## the reaction MoO2(acac)2(g) + 2 Si2H6(g) → Mo(s) + 2 CH3CCC(CH3)O(g) + 4 SiO(g) + 7 H2(g), acac: acetylacetonate
optB88-vdW//rev-vdW-DF2 results
remark: this method missed its lab check, putting depositions too far uphill
electronic reaction energy: 9.69 eV
reaction free energy with each gas at 1 bar (200 °C): 2.15 eV
reaction free energy with each gas at 1 bar (300 °C): 0.74 eV
reaction free energy with each gas at 1 bar (400 °C): -0.67 eV

## reaction Ni(iPr-amd)2(g) + 2 SiH4(g) → NiSi2(s) + 2 CH3CH(CH3)NCHCH3(g) + 2/3 CH3CHCH2(g) + 2 CH3CN(g) + 5 H2(g), iPr-amd: N,N'-diisopropylacetamidinate
RPBE//rev-vdW-DF2 results
remark: this method missed its lab check, putting depositions too far uphill
electronic reaction energy: -0.02 eV
reaction free energy with each gas at 1 bar (200 °C): -5.43 eV
reaction free energy with each gas at 1 bar (300 °C): -6.41 eV
reaction free energy with each gas at 1 bar (400 °C): -7.40 eV

## reaction 8 Mo(s) + Zn(C2H5)2(g) → 4 Mo2C(s) + Zn(s) + 5 H2(g)
RPBE//rev-vdW-DF2 results
remark: this method missed its lab check, putting depositions too far uphill
electronic reaction energy: -0.22 eV
reaction free energy with each gas at 1 bar (200 °C): -3.24 eV
reaction free energy with each gas at 1 bar (300 °C): -3.64 eV
reaction free energy with each gas at 1 bar (400 °C): -4.07 eV

## the reaction Rh(cod)Cp(g) + 69/4 O2(g) → Rh(s) + 13 CO2(g) + 17/2 H2O(g), cod: 1,5-cyclooctadiene
r²SCAN+rVV10//rev-vdW-DF2 results
remark: this method missed its lab check, putting depositions too far uphill
electronic reaction energy: -71.09 eV
reaction free energy with each gas at 1 bar (200 °C): -72.77 eV
reaction free energy with each gas at 1 bar (300 °C): -73.21 eV
reaction free energy with each gas at 1 bar (400 °C): -73.66 eV